Computed values

[HSE06@PBE] In3AlN4 [C2/m], -1% uniaxial strain along [001]: theoretical lowest direct bandgap = 2.378 eV
[PBE0@PBE] Ga3AlAs4 [P3m1], +1% biaxial strain in the (0001) plane: theoretical lowest direct bandgap = 1.935 eV [measured: Ga0.75Al0.25As (alloy, F-43m): band gap = 1.81 eV (film, 300 K, direct, reflectivity)]
[r2SCANh] Mg3Zn2S5 [I4/mmm]: theoretical lowest direct bandgap = 2.549 eV
[HSE06+D3(BJ)] Hg6S5Se [P-4m2]: theoretical lowest direct bandgap = 0.296 eV
[HSE06@PBE] H2TaNbO6 [R3]: theoretical lowest direct bandgap = 4.770 eV
[HSE06@PBE] Mg2Zn4SSe5 [P3m1], -0.8% biaxial strain in the (0001) plane: theoretical lowest direct bandgap = 2.456 eV
[PW91+U] LuYN2 [P-6m2], at 5 GPa: theoretical lowest direct bandgap = 0.995 eV
[GFN1-xTB (tight binding)] Mo2SSe3, 2D form, +3.2% uniaxial strain along a shortest lattice vector: theoretical lowest direct bandgap = 1.199 eV
[GFN1-xTB (tight binding)] ZrTi3O8 [P-4m2], +1.5% uniaxial strain along [001]: theoretical lowest direct bandgap = 1.687 eV
[HSE06] β-CuCl: theoretical lowest direct bandgap = 2.382 eV [measured: CuCl (F-43m): band gap = 3.4 eV (direct)]
[PBEsol] InAl7P5As3 [Cm]: theoretical lowest direct bandgap = 1.509 eV
[HSEsol] GeSe, 2D form, +4.8% uniaxial strain along a shortest lattice vector, other dimensions held: theoretical lowest direct bandgap = 1.435 eV